DFT results

Calculations on the (01-12) surface of Ir2GaGe2 (P-3m1) with r²SCAN yield a work function φ of 4.83 eV. Calculations on the (103) face of alpha-Zr₅Si₄ with r²SCAN yield a work function φ of 3.63 eV. Calculations on the (100) surface of Ba3ZnAl4 (Pmmn) with r²SCAN yield a work function φ of 2.82 eV. Calculations on the (31-2) surface of HfZr2O (C2/c) with DFT-LDA yield a work function φ of 3.95 eV. With r²SCAN, we obtain for the (101̄1) face of kotulskite (PdTe) (P6₃/mmc) a work function φ of 4.82 eV. With r²SCAN, we obtain for the (212) face of tetragonal TiZnGa₂ (P4/mmm) a work function φ of 4.27 eV. Calculations on the (103) surface of Ti3C2N (Immm) with GGA-PBEsol yield a work function φ of 3.80 eV. With r²SCAN, we obtain for the (10-11) surface of Y2Fe3Al (R-3m) a work function φ of 2.55 eV. Calculations on the (112) face of orthorhombic Co₂NiGe₂ (Pmma) (spin-paired calculation) with GGA-PBEsol yield a work function φ of 4.71 eV. Calculations on the (100) face of tetragonal NaPt₄Si₄ (I422) with r²SCAN yield a work function φ of 3.73 eV. Calculations on the (121) face of orthorhombic Ni₃B (Pnma) (spin-paired calculation) with r2SCAN+rVV10 yield a work function φ of 5.14 eV. Calculations on the (001) surface of Sr4Nb3O10 (I4/mmm) with r2SCAN+rVV10 yield a work function φ of 2.30 eV. With RPBE, we obtain for the (101̄) face of monoclinic ReGe₂ (C2/m) a work function φ of 4.51 eV. With r²SCAN, we obtain for the (010) face of monoclinic Sr₈Fe₃N₈ (C2/m) a work function φ of 2.57 eV. Calculations on the (001) surface of NdAu2Ge2 (I4/mmm) with r²SCAN yield a work function φ of 4.51 eV. Calculations on the (211) face of tetragonal La₅GaSn₂ (I4/mcm) with r²SCAN yield a work function φ of 2.46 eV. With GGA-PBEsol, we obtain for the (010) surface of ZrGe2 (Cmcm) a work function φ of 4.26 eV. With r²SCAN, we obtain for the (0001) face of hexagonal Th₅NiBi₃ (P6₃/mcm) (spin-paired calculation) a work function φ of 3.08 eV. With r²SCAN, we obtain for the (101̄2) face of hexagonal HfZr₃ (P6₃/mmc) a work function φ of 3.51 eV. With r²SCAN, we obtain for the (132) surface of La2PdCu5 (Cmcm) a work function φ of 3.41 eV. Calculations on the (001) face of tetragonal CaCu₆As₂ (P4/mmm) with r²SCAN yield a work function φ of 2.25 eV. With r²SCAN, we obtain for the (114) face of orthorhombic Ti₁₂SnSb₃ (Pmmm) a work function φ of 3.64 eV. With r2SCAN+rVV10, we obtain for the (112) face of orthorhombic TaReSi (Pnma) a work function φ of 4.62 eV. With r²SCAN, we obtain for the (100) face of C15 YAl₂ a work function φ of 3.24 eV. With r²SCAN, we obtain for the (110) face of orthorhombic HfMoSi (Pnma) a work function φ of 3.94 eV. Calculations on the (111) surface of TmNiGe3 (Cmmm) (no spin) with r²SCAN yield a work function φ of 4.11 eV. Calculations on the (123̄0) face of hexagonal KMo₃Te₃ (P6₃/m) with r2SCAN+rVV10 yield a work function φ of 3.73 eV. With r²SCAN, we obtain for the (112̄6) face of rhombohedral Mg₂RhCu₃ (R3̄m) a work function φ of 4.02 eV. Calculations on the (201̄) face of monoclinic MnFeB (C2/m) with r²SCAN yield a work function φ of 4.61 eV. With r²SCAN, we obtain for the (213̄0) face of hexagonal BaPd₃Au₂ (P6/mmm) a work function φ of 3.59 eV. With r²SCAN, we obtain for the (021) face of orthorhombic La₂AgN (Cmcm) a work function φ of 2.90 eV. With r²SCAN, we obtain for the (010) face of monoclinic AgSn₂Sb₃ (Cc) a work function φ of 4.57 eV.